First-principles data

hexagonal WO₃ [P6/mmm], Mn-on-W substitution (MnW), 1 in 6 by DSH (remark: doubtful: the k-mesh, or the interpolation on it, may be too coarse) -> calculated energy gap between occupied and unoccupied states 0.456 eV
Mo₂S₃Se [R3m], neutral Se vacancy (VSe) (site 1 of 2), 36-atom cell by GFN1-xTB (tight binding) (remark: doubtful: it relaxed to a cell whose proportions differ from the given one's by over 8%) -> calculated energy gap between occupied and unoccupied states 0.116 eV
SrIr2P2 [P32], Fe substituting for Ir (site 1 of 2), 1 in 18 by LDA -> calculated energy gap between occupied and unoccupied states 0.000 eV
ZrPdSi [Pnma], Sc-on-Zr substitution (ScZr), 1 in 8 by HSE06 -> calculated energy gap between occupied and unoccupied states 0.000 eV
In₂Ga₂AsSb₃ [P3m1], Se-on-As substitution (SeAs), 1 in 4 by HSE06 -> calculated energy gap between occupied and unoccupied states 0.000 eV
CsRbCdHgSb₂ [P3m1], neutral Rb vacancy (VRb), 24-atom cell by HSE06 -> calculated energy gap between occupied and unoccupied states 0.000 eV
MgCd5Se2Te4 [P3m1], Sb substituting for Te (site 3 of 4), 1 in 12 by HSE06 -> calculated energy gap between occupied and unoccupied states 0.000 eV
stannite Cu2HgGeS4 [I-42m], Mo substituting for Ge, 1 in 5 by HSEsol -> calculated energy gap between occupied and unoccupied states 0.737 eV
TaRu₂In [P4/mmm], Ge-on-In substitution (GeIn), 1 in 8 by HSE06 (remark: doubtful: the moment doesn't fit the electron count, so bands are partly filled on this k-mesh) -> calculated energy gap between occupied and unoccupied states 0.000 eV, total magnetic moment per cell 1.5 Bohr magnetons, largest on-site spin moment 0.142 Bohr magnetons
In₆GaP₇ [Imm2], neutral P vacancy (VP) (site 1 of 4), 28-atom cell by LDA -> calculated energy gap between occupied and unoccupied states 0.000 eV
413 MAX phase Ti₄AlN₃, Ni-on-Ti substitution (NiTi) (6-fold site), 12.5% Ni by HSE06 -> calculated energy gap between occupied and unoccupied states 0.000 eV
K₂CdSnS₄ [C2], I-on-S substitution (IS) (site 2 of 2), 25% I by r²SCAN0 -> calculated energy gap between occupied and unoccupied states 1.560 eV, total magnetic moment per cell 0.997 Bohr magnetons, largest on-site spin moment 0.287 Bohr magnetons
Al6As5Sb [Pm], neutral As vacancy (site 2 of 5), 24-atom cell by r²SCAN+D3(BJ) -> calculated energy gap between occupied and unoccupied states 0.000 eV
Ba₂CdAsBi [Cmc2₁], Ge-on-As substitution (GeAs), 1 in 6 by HSE06 -> calculated energy gap between occupied and unoccupied states 0.125 eV, total magnetic moment per cell 1 Bohr magnetons, largest on-site spin moment 0.289 Bohr magnetons
InGa₂AsSb₂ [Pm], neutral In vacancy (VIn) (next to 1 As and 3 Sb), 24-atom cell by r2SCAN -> calculated energy gap between occupied and unoccupied states 0.000 eV
LaAgO [P4/nmm], Au substituting for Ag, 1 in 8 by HSE06 -> calculated energy gap between occupied and unoccupied states 0.000 eV
Ga₆P₃As₂Sb [Pm], neutral Ga vacancy (VGa) (site 3 of 6), 24-atom cell by HSE06 -> calculated energy gap between occupied and unoccupied states 0.000 eV
InCuHfSe₃ [Cmcm], Pb-on-In substitution (PbIn), 1 in 6 by HSE06 -> calculated energy gap between occupied and unoccupied states 0.000 eV, largest on-site spin moment 0.116 Bohr magnetons
NaNpCO₅ [Pmn2₁], neutral O vacancy (VO) (site 4 of 4), 32-atom cell by LDA+U -> calculated energy gap between occupied and unoccupied states 2.632 eV
Zn₇S₆Te [R3m] by PBEsol -> calculated energy gap between occupied and unoccupied states 0.102 eV
Ba₂ZrTiN₄ [P4mm], O-on-N substitution (ON) (next to 1 Zr), 1 in 16 by r2SCAN -> calculated energy gap between occupied and unoccupied states 0.000 eV
In₂SnTe [I-42d], neutral In-on-Sn antisite (InSn), 32-atom cell by HSE06 -> calculated energy gap between occupied and unoccupied states 0.000 eV, largest on-site spin moment 0.114 Bohr magnetons
SnSiGe₂ [P3m1], Sb-on-Sn substitution (SbSn) (site 1 of 4), 1 in 12 by r2SCAN -> calculated energy gap between occupied and unoccupied states 0.000 eV
In4Ga2As3Sb3 [P1] by HSE06 -> calculated energy gap between occupied and unoccupied states 0.055 eV
In₃Al₄As₄Sb₃ [P1], neutral As vacancy (VAs) (site 3 of 4), 42-atom cell by r²SCAN+D4 -> calculated energy gap between occupied and unoccupied states 0.000 eV
Hf₂ZrS₃Se₃ [P31m], neutral Cu at an interstitial site (Cuᵢ), 27-atom cell by DD-RSH-CAM -> calculated energy gap between occupied and unoccupied states 0.000 eV
WMoS4 [R3m], Al substituting for Mo (site 2 of 2), 16.7% Al by HSE06+D3(BJ) -> calculated energy gap between occupied and unoccupied states 0.000 eV
Sr₅Bi₂O₂ [P4/mmm], F-on-O substitution (FO), 1 in 8 by r2SCAN -> calculated energy gap between occupied and unoccupied states 0.000 eV
La₂TaN₃O [Immm] by PBEsol -> calculated energy gap between occupied and unoccupied states 0.197 eV
Na3InCl6 [R-3], Te substituting for Cl, 1 in 18 by DD-r²SCANH -> calculated energy gap between occupied and unoccupied states 3.355 eV, total magnetic moment per cell 1 Bohr magnetons, largest on-site spin moment 0.636 Bohr magnetons
AgGaSSe [I2₁2₁2₁], Sb-on-Se substitution (SbSe), 10% Sb by HSE06 -> calculated energy gap between occupied and unoccupied states 0.796 eV, total magnetic moment per cell 1 Bohr magnetons, largest on-site spin moment 0.397 Bohr magnetons
Pb₃O₄ [P4₂/mbc], As-on-O substitution (AsO) (site 1 of 2), 1 in 16 by rVV10 -> calculated energy gap between occupied and unoccupied states 0.130 eV